RPBE//rev-vdW-DF2 predicts that Ti(HCl)(NH)Cl₃ adsorbed on the N/Ti-terminated TiN(100) surface (remark: the same calculation in rev-vdW-DF2 missed its lab check) has an E_form using solid Ti and HCl, NH₃ and H₂ gases as references of -5.55 eV.

transition-state theory on PBEsol predicts that an isolated Mo adatom on Mo(110) with 0.25 ML of Co substituted into the surface layer (remark: not checked against measurements; the added element's arrangement is assumed) has a single-path hopping rate in the most favourable direction at 25 °C of 1.3e-08 s⁻¹, a single-path hopping rate in the most favourable direction at 100 °C of 0.00016 s⁻¹, a single-path hopping rate in the most favourable direction at 250 °C of 7.3 s⁻¹ and a single-path hopping rate in the most favourable direction at 400 °C of 2800 s⁻¹.

hybrid DFT (HSE06) predicts that the Zr_In defect in cubic In₂O₃ (lowest formation energy configuration for each q) (remark: not checked against measurements) has a P_min (q = +1, E_F at VBM), lowest principal value of the elastic dipole tensor P_ij (P > 0 for expansion) of -1.3 eV, a median eigenvalue of P_ij for q = +1 and E_F = E_v (positive = lattice expansion) of -0.6 eV and a most positive principal value of the elastic dipole tensor for charge state +1, Fermi level pinned at the VBM (positive for an expansive defect) of -0.1 eV.

DD-PBE0 on HSE06 geometries gives Al on Si's site next to interstitial Co in diamond cubic Si (space group Fd-3m) (charge 0, spin 1, about C3v symmetry, nucleus: Co with 1 Al at 2.42 Å and 9 Si at 2.47 to 2.77 Å, part of the defect and with the most spin) (remark: transition-metal guests' couplings missed their lab check; the orbital term is left out, and may be large) an isotropic HFC a_iso for cobalt-59 of -113 MHz and a ⁵⁹Co dipolar hyperfine term A_dip (A_∥ = A_iso + 2A_dip) of 9.59 MHz.

LAK ΔSCF on r2SCAN geometries gives an O atom (neighbours Zn at 1.86 Å (which has 3 O), In at 2.15 Å (6 O), In at 2.17 Å (6 O), In at 2.31 Å (5 O); 2.54 Å from the defect) at an O vacancy (charge 0; the missing O was bonded to 2 In, 1 Ga and 1 Zn; nearest metals Ga at 1.7 Å, In at 2.1 Å, In at 2.4 Å, Zn at 2.7 Å and Zn at 2.9 Å) in a-InGaZnO (In:Ga:Zn = 2:1:3) (remark: not checked against measurements; a learned potential made the glass; it may ionize in a larger cell) a ΔBE(O 1s) relative to the O mean in the defect-free film of 0.26 eV.

HSE06 ΔSCF on r2SCAN geometries predicts that an O atom (neighbours Ga at 1.84 Å (which has 4 O), Ga at 1.88 Å (4 O), In at 2.09 Å (6 O)) in amorphous InGaZnO4 (cooled at 3 K/ps) (defect-free, quenched sample 7) (remark: not checked against measurements; a learned potential made the glass) has a ΔBE(O 1s) relative to the O mean in the defect-free film of 0.23 eV.

LAK on r2SCAN geometries predicts that a Ga atom (neighbours O at 1.82, 1.85 and 1.87 Å; nearest metal In at 3.10 Å; 1.72 Å from the defect) with the most spin in its sphere at an O vacancy (charge +1; the missing O was bonded to 1 In, 1 Ga and 1 Zn; nearest metals Ga at 1.7 Å, In at 2.3 Å, Zn at 2.4 Å, In at 2.9 Å and Zn at 3.2 Å) in a-InGaZnO (In:Ga:Zn = 4:2:3) (remark: a learned potential made the glass; it may ionize in a larger cell; this form is never the stable one in HSE06) has a s-orbital spin population in the atom's PAW sphere of 0.091 electrons, an atomic p spin population (PAW sphere) of 0.090 electrons and a spin-up minus spin-down d occupation in the atom's PAW sphere of 0.006 electrons.

HSE06 ΔSCF on r2SCAN geometries predicts that an In atom (neighbours O at 2.13, 2.15, 2.18, 2.19 and 2.46 Å; H at 1.86 Å; nearest metal Zn at 3.10 Å; 1.86 Å from the defect) at interstitial H (charge -1; as H on metal; nearest metals In at 1.9 Å, In at 1.9 Å, In at 3.1 Å, Zn at 3.1 Å and Zn at 3.2 Å) in amorphous In-Zn-O with In:Zn = 1:2 (remark: not checked against measurements; a learned potential made the glass; usually not the lowest form at this charge; without the cell's charged background, about 0.2 eV higher per unit of positive charge) has a ΔBE(In 3d) relative to the In mean in the defect-free film of 0.11 eV.

ωB97M-V without VV10//ωB97X-D3(BJ) gives gaseous BaMe (name: methylbarium) (remark: not checked against measurements) a static isotropic electronic polarizability α_iso of 41.0 Å3.

r2SCAN + a Boltzmann size-effect model predicts that SiTa₂ (space group I4/mcm) (J ∥ [001] on (100), single crystal, Fuchs-Sondheimer-type diffuse surfaces with p = 0) (remark: not checked against measurements; its bulk resistivity comes from a calculation that missed its lab check) has a resistivity of a 5 nm wide square wire at 295 K of 45.7 μΩ·cm, a resistivity of a 10 nm wide square wire at 295 K of 37.2 μΩ·cm and a resistivity of a 20 nm wide square wire at 295 K of 32.6 μΩ·cm.

HSE06 on r2SCAN geometries gives an O atom (bonded to 3 In and 1 Ga at 1.87 to 2.30 Å) in amorphous In-Ga-O with In:Ga = 3:1 (defect-free quenched configuration #3) (remark: such values missed their lab check; a learned potential made the glass) a C_Q(¹⁷O) of -2.53 MHz.

r2SCAN on HSE06 geometries predicts that the Hᵢ-Nᵢ associate in hexagonal GaN (charge +1, spin 1/2, about C1 symmetry, nucleus: Ga with 4 N at 1.89 to 1.99 Å, 2.73 Å from the atom with the most spin) (remark: the isotropic part lacks core polarization; in a test radical the isotropic part was over 25% off the all-electron value) has a Fermi contact term for ⁶⁹Ga of 80.1 MHz and an anisotropic part (A∥ − a_iso)/2 of the ⁶⁹Ga hyperfine interaction of 14.8 MHz.

DFT (r2SCAN) gives the N dopant at the O site of amorphous In-Zn-O with cation ratio In:Zn = 2:1 (parent site O, CN = 4: Zn (1.98 Å), In (2.12, 2.12, 2.59 Å)) (remark: a learned potential made the glass; not checked against measurements, and a related check on crystals missed; one site in one model; in a larger cell the conduction band may take its electrons) a charge-state transition level (+1/-1) referenced to the VBM of 0.51 eV.

optB88-vdW//r2SCAN+rVV10 gives the reaction O-H* + Ru(EtCp)(dmpd) → O-Ru(EtCp)* + Hdmpd (Ru(EtCp)(dmpd) = (2,4-dimethylpentadienyl)(ethylcyclopentadienyl)ruthenium) at a full inhibitor layer of butylphosphonic acid (bound by BuPO3H2 + OH* → PC4H10O3* + H2O; 3.4 per nm²) on a-SiO₂ (4.1 OH/nm²) (cell footprint 1.45 nm²) (remark: not checked against measurements; from a constrained structure, not a true saddle; one patch of a glass that a learned potential made; the slab has a lower form) a transition-state energy referenced to the reactants at infinite separation of 2.34 eV, a ΔE‡ (from the adsorbed state) of 3.52 eV and a transition-state destabilization by the inhibitor (positive if raised), inhibited minus uninhibited surface at their respective best sites of 3.17 eV.

harmonic transition-state theory on rev-vdW-DF2 predicts that the loss of one H atom from adsorbed Rh(CH₂CHCH₂)₃ to the Rh(111) surface, leaving Rh(CH₂CHCH₂)₂(CH₂CHCH)* and H*, at a NH precoverage of 5.7 per nm² (1.57 nm² of surface per periodic cell) (remark: this method missed its lab check on clean surfaces' barriers; the barrier may be too low, as DFT didn't follow the whole path; DFT didn't follow the whole path; may be too fast, as any rise to the separated fragments isn't counted) has a log10 k_f(200 °C) in s⁻¹ of 4.4, a log10 k_f(300 °C) in s⁻¹ of 5.7 and a log10 k_f(400 °C) in s⁻¹ of 6.7.

r2SCAN ΔSCF on r2SCAN+rVV10 geometries predicts that a C atom (bonded to H, 2 C and Hf; one of 10 alike) of intact adsorbed HfCp2Cl2 on pristine Cu(111) (surface coverage 1.14 nm⁻²) (remark: not checked against measurements) has a core-level C 1s binding-energy shift (relative to C bonded to H, 2 C and Hf in gaseous HfCp2Cl2, after adding the adsorbate-free surface's work function) of -0.84 eV, an initial-state part of the C 1s shift (relative to C bonded to H, 2 C and Hf in gaseous HfCp2Cl2, after adding the adsorbate-free surface's work function) of 0.79 eV and a final-state (screening) part of the C 1s shift (relative to C bonded to H, 2 C and Hf in gaseous HfCp2Cl2, after adding the adsorbate-free surface's work function) of -1.63 eV.